{"formula": "tetragonal rutile SnO2", "case": "Sc_Sn", "xc": "r²SCAN", "shortest Sc–O separation, defect charge 0 [Å]": 2.01, "Δr(Sc) from the lattice site, q = 0 [Å]": 0.14, "shortest Sc–O separation, defect charge -1 [Å]": 2.09, "Δr(Sc) from the lattice site, q = -1 [Å]": 0.00}
{"formula": "ZnInGaO4", "sg": "R3m, rhombohedral", "case": "Sc_In", "xc": "HSE", "shortest Sc–O separation, defect charge 0 [Å]": 2.13, "Δr(Sc) from the lattice site, q = 0 [Å]": 0.01}
{"formula": "α-Ga2O3", "sg": "R-3c", "case": "Sc on Ga's site", "xc": "r²SCAN", "remark": "this charge state isn't settled", "shortest Sc–O separation, defect charge +1 [Å]": 1.97, "Δr(Sc) from the lattice site, q = +1 [Å]": 0.10}
{"formula": "Si2ON2", "sg": "Cmc21", "case": "Sc on Si's site", "xc": "r²SCAN", "shortest Sc–O separation, defect charge 0 [Å]": 1.88, "Δr(Sc) from the lattice site, q = 0 [Å]": 0.42, "shortest Sc–O separation, defect charge -1 [Å]": 1.92, "Δr(Sc) from the lattice site, q = -1 [Å]": 0.23, "shortest Sc–N separation, defect charge -3 [Å]": 2.05, "Δr(Sc) from the lattice site, q = -3 [Å]": 0.49}